Computed values

scandium zinc silicide (Sc$_{3}$Zn$_{4}$Si$_{2}$) (P-62m) by r2SCAN+D3(BJ)-ATM -> volume 16.2 Å³ per atom
Ni$_{6}$SiS$_{2}$ (I4mm), neutral Ni antisite on the Si site (Ni$_{\mathrm{Si}}$), 36-atom cell, chemical potentials of the pure elements by DFT-r2SCAN -> defect formation energy 2.07 eV
CaMgVO4F (C2/c), Ag substituting for Ca, 1 in 4 by GW (G0W0@r2SCAN) -> calculated widest gap near the Fermi level 3.105 eV, calculated gap between filled and empty levels 2.620 eV
δ-hafnium nitride, Mg substituting for Hf (Mg$_{\mathrm{Hf}}$), substituted fraction x = 1/27 by vdW-DF-C09 (remark: doubtful: it includes the strain energy of another functional's geometry) -> substitution energy 1.08 eV
Ta$_{4}$Mo intermetallic (I4/m), (100) surface, d$_{slab}$ = 14.6 Å by DFT-PBEsol -> calculated band gap 0.00 eV
WSnS4 (P-3m1), Se substituting for S (site 3 of 4), 1 in 24 by r2SCAN+rVV10 -> substitution energy 0.34 eV
MgLa2Y (C2/m), (100) surface, 5.2 Å film by DFT-r2SCAN -> surface energy 0.81 J/m²
rock-salt strontium oxide (Fm-3m), In substituting for Sr (In$_{\mathrm{Sr}}$), substituted fraction x = 1/16 by DFT-HSE06 (remark: doubtful: it includes the strain energy of another functional's geometry) -> substitution energy 4.37 eV